Computed values

Task: estimate the r2SCAN result for W₃Mo₂S₇Se₃ (space group No. 8) (remark: doubtful: it includes the strain energy of another functional's geometry).
Answer: energy of formation -0.87 eV per atom

Task: estimate the HSE06 result for Cu4SnGeTe6 (space group Cm) (remark: doubtful: it includes the strain energy of another functional's geometry).
Answer: energy of formation -0.22 eV per atom

Task: estimate the PBEsol result for Cs₂Mg₂KTlTe₄ (space group No. 8).
Answer: energy of formation -0.86 eV per atom

Task: estimate the LDA result for CsNaCuP (space group No. 11).
Answer: energy of formation -0.34 eV per atom

Q: What does r2SCAN give for Y₃GaCu₄O₈ (space group No. 12)?
A: The energy of formation is -2.29 eV per atom.

Q: What does r2SCAN give for Ba2InGaO5 (space group Cm)?
A: The energy of formation is -2.37 eV per atom.

Q: What does PET-MAD-S 1.6 (machine-learned potential) give for NaLi₂Sb (space group No. 225)?
A: The energy of formation is -0.71 eV per atom.

Q: What does PBEsol give for K2NaLiPbO4 (space group Cm)?
A: The energy of formation is -1.35 eV per atom.

Task: estimate the LDA result for OsRuAl₄ (space group No. 26) (remark: doubtful: it includes the strain energy of another functional's geometry).
Answer: energy of formation -0.50 eV per atom

Task: estimate the PBEsol result for a nanosheet of Zr₃VS₈ (space group No. 166) (1 layer) (remark: doubtful: it includes the strain energy of another functional's geometry).
Answer: energy of formation -1.33 eV per atom

Q: What does r2SCAN give for PtNi12Sb3 (space group P4/mmm)?
A: The energy of formation is -0.07 eV per atom.

Q: What does r2SCAN give for Zr₆C₂O (space group No. 58)?
A: The energy of formation is -1.13 eV per atom.

Task: estimate the SevenNet-l3i5 (machine-learned potential) result for CaAu₂Zn₅ (space group No. 71).
Answer: energy of formation -0.35 eV per atom

Q: What does PBEsol give for Au2Ag7Ga2 (space group C2/m)?
A: The energy of formation is -0.04 eV per atom.

Q: What does MS2 give for Ba₂SnGeO₆ (space group No. 4) (remark: doubtful: it includes the strain energy of another functional's geometry)?
A: The energy of formation is -2.34 eV per atom.

Task: estimate the BEEF-vdW result for CaPtGe (space group No. 198).
Answer: energy of formation -0.82 eV per atom

Task: estimate the SevenNet-l3i5 (machine-learned potential) result for Hf₃Zr₂Nb₂N₇ (space group No. 160).
Answer: energy of formation -1.53 eV per atom

Task: estimate the PET-OMat-S (machine-learned potential) result for TiIn3Al4N8 (space group P3m1).
Answer: energy of formation -0.76 eV per atom

Task: estimate the r2SCAN result for Pd2PtAu7Ag (space group Cm).
Answer: energy of formation -0.07 eV per atom

Task: estimate the HSE06 result for Y₂Co₂Ga (space group No. 65) (remark: doubtful: it includes the strain energy of another functional's geometry).
Answer: energy of formation -0.28 eV per atom

Task: estimate the PBEsol result for CaCoNiGe2 (space group I-4m2).
Answer: energy of formation -0.54 eV per atom

Q: What does r2SCAN give for NbMoSi (space group No. 62)?
A: The energy of formation is -0.53 eV per atom.

Q: What does MS-PBEl give for Ti2Co3Ga (space group P-3m1) (remark: doubtful: it includes the strain energy of another functional's geometry)?
A: The energy of formation is -0.59 eV per atom.

Q: What does PBEsol give for CaMg₃C₆ (space group No. 6)?
A: The energy of formation is 0.12 eV per atom.

Q: What does SevenNet-0 (machine-learned potential) give for TaMo3Ru10Co2 (space group I4/mmm)?
A: The energy of formation is -0.07 eV per atom.

Q: What does HSE06 give for Ru4GeSi3 (space group P4/mmm) (remark: doubtful: it includes the strain energy of another functional's geometry)?
A: The energy of formation is -0.72 eV per atom.

Task: estimate the PBEsol result for ScLaSe₃ (space group No. 11).
Answer: energy of formation -1.79 eV per atom

Task: estimate the r2SCAN result for Nb6Zn2MgIn3 (space group I4mm).
Answer: energy of formation -0.05 eV per atom

Q: What does HSE06+D3(BJ) give for Hf₄TaNbSe₆Te₆ (space group No. 1) (remark: doubtful: it includes the strain energy of another functional's geometry)?
A: The energy of formation is -1.00 eV per atom.

Task: estimate the SCAN+rVV10 result for Be₃ZnSeTe₃ (space group No. 25).
Answer: energy of formation -0.51 eV per atom

Q: What does PET-OMAD-S (machine-learned potential) give for La₃Y₂ (space group No. 166)?
A: The energy of formation is 0.07 eV per atom.

Task: estimate the LDA result for InAl₄As₄Sb (space group No. 160) (remark: doubtful: it includes the strain energy of another functional's geometry).
Answer: energy of formation -0.35 eV per atom